Computed values

Task: estimate the DFT-r2SCAN result for PrNiC2 in Amm2, No. 38.
Answer: theoretical density 6.87 g cm⁻³, E_compound − E_competing phases -60 meV/atom and total density of states (TDOS) at E_F 0.41 per eV per atom

Task: estimate the DFT-r2SCAN result for Ca2TaNbO4F2 in Pma2.
Answer: theoretical density 5.98 g cm⁻³, E_compound − E_competing phases 20 meV/atom and E_coh 6.48 eV atom⁻¹

Task: estimate the r2SCAN+rVV10 result for NaLiV2Mo2O12 in P-1, No. 2.
Answer: theoretical density 3.98 g cm⁻³, E_compound − E_competing phases -6 meV/atom and E_coh 5.63 eV atom⁻¹

Q: What does DFT-PBEsol give for MgCuGe in F-43m?
A: The theoretical density is 5.29 g cm⁻³ and the total density of states (TDOS) at E_F is 0.34 per eV per atom.

Task: estimate the DFT-r2SCAN result for CuAl4As3TeSe in Imm2, No. 44.
Answer: theoretical density 4.26 g cm⁻³, E_compound − E_competing phases 15 meV/atom and E_coh 3.76 eV atom⁻¹

Q: What does DFT-r2SCAN give for molybdenum difluoride dioxide in Cmcm, No. 63?
A: The theoretical density is 4.14 g cm⁻³, the E_compound − E_competing phases is -24 meV/atom and the E_coh is 5.04 eV atom⁻¹.
As measured, MoO2F2 (phase not stated) has a density of 3.494 g/cm³ (298 K).

Task: estimate the DFT-r2SCAN result for La2P3N7 in P-421m, No. 113.
Answer: theoretical density 5.19 g cm⁻³, E_compound − E_competing phases 25 meV/atom and E_coh 5.53 eV atom⁻¹

Q: What does r2SCAN+U give for MgNiP2O7 in P21, No. 4?
A: The theoretical density is 3.24 g cm⁻³ and the E_compound − E_competing phases is 43 meV/atom.

Task: estimate the DFT-PBEsol result for ScTi2Ru3 in P4/mmm, No. 123.
Answer: theoretical density 8.36 g cm⁻³, E_compound − E_competing phases -5 meV/atom and total density of states (TDOS) at E_F 0.32 per eV per atom

Q: What does r2SCAN+rVV10 give for Lu3Sb2Te3 in I4/mmm, No. 139?
A: The theoretical density is 8.39 g cm⁻³, the E_compound − E_competing phases is 58 meV/atom, the E_coh is 4.58 eV atom⁻¹ and the total density of states (TDOS) at E_F is 0.15 per eV per atom.

Task: estimate the DFT-r2SCAN result for CdZn2TeIBr3 in C2221.
Answer: theoretical density 4.54 g cm⁻³, E_compound − E_competing phases 38 meV/atom and E_coh 2.27 eV atom⁻¹

Q: What does DFT-r2SCAN give for Gd3PS3 in Pm-3m, No. 221?
A: The theoretical density is 5.63 g cm⁻³, the E_compound − E_competing phases is 118 meV/atom and the E_coh is 5.55 eV atom⁻¹.